Calculated properties

Formula & Space group & Functional & Remark & Pugh's ductility index (B/G) & Longitudinal sound velocity v$_L$ [km s⁻¹] & Transverse sound velocity [km s⁻¹] & Debye velocity [km s⁻¹] & Debye characteristic temperature [K] & κ$_{min}$ [W m⁻¹ K⁻¹] \\
\hline
CuFeSe$_4$ & P2/m & r2SCAN & metallic, and in good metals electrons carry most of the heat & 1.93 & 4.28 & 2.37 & 2.64 & 292 & 0.69 \\